{"formula": "2H-phase WSe2 (P63/mmc) with 12.5% substitution of Ti for W (dopant density 2.0×10²¹ cm⁻³)", "case": "layered bulk, neutral dopants in a periodic supercell, undoped r2SCAN+rVV10 lattice parameters, without SOC", "xc": "r²SCAN on r²SCAN+rVV10 geometries", "remark": "not checked against measurements; its carriers are neither clearly free nor bound", "dopant-induced shift of the lowest CBM sublevel [eV]": 0.080, "unfolding weight of the lowest-energy CBM sublevel [%]": 65, "doping-induced shift of the second-lowest level of the split conduction band edge [eV]": 0.278, "spectral weight carried by the second-lowest level arising from the conduction-band-edge splitting [%]": 23}
{"formula": "In-Ga-Zn oxide (amorphous, 1:1:4 metal atomic ratio)", "case": "O atom (bonded to 4 Zn; 3.18 Å from the defect) at interstitial H (charge -1; as a hydroxyl; nearest metals Zn at 2.3 Å, Zn at 2.7 Å, Zn at 2.7 Å, Ga at 2.8 Å and In at 2.8 Å)", "xc": "DFT (r2SCAN)", "remark": "such values missed their lab check; a learned potential made the glass; metals trap two of the electrons, and in HSE06 such forms are almost never as stable as charge +1; includes a lasting rearrangement of the glass", "¹⁷O C_Q [MHz]": -2.54, "asymmetry parameter η of the electric field gradient tensor": 0.42}
{"formula": "ZrSiO4", "sg": "I41/amd", "case": "interstitial Ni", "xc": "DD-RSH-CAM", "remark": "a lower state may be missing; this method missed its lab check on levels", "zero-phonon transition energy for hole capture by the q = +1 defect [eV]": 5.58, "relaxation energy for hole capture in charge state +1 [eV]": 1.47, "mean energy of the phonons coupled to hole capture by a centre of charge +1 [meV]": 67, "lower-bound estimate of the Huang–Rhys parameter S for hole trapping in charge state +1": 21.9, "classical barrier for nonradiative hole capture in charge state +1 [eV]": 2.87, "vertical emission energy for radiative hole capture by the +1 state [eV]": 4.11}
{"formula": "Mo2N", "sg": "I41/amd", "case": "Y on Mo's site", "xc": "optB86b-vdW on r²SCAN geometries", "remark": "not checked against measurements; the host's order may not be its lowest; the perfect host can distort, which makes this less sure; may not be converged with the cell's size", "dissolution energy of Y with elemental bulk Y and Mo as reference states [eV]": -1.19}